DFT results

near-interfacial (V_O + 2 H) defect in the a-Al2O3/bixbyite In2O3(001) heterostructure, distance to interface 1: 0.0 Å, bixbyite In2O3 side
functional: HISS
remark: one site in one model; a metastable level in HSE06; the passivant doesn't stay bonded at the defect; its depth differs with its charge; the same calculation in HSE06 missed its lab check
transition level above valence band of bixbyite In2O3 (+3/+2): 1.06 eV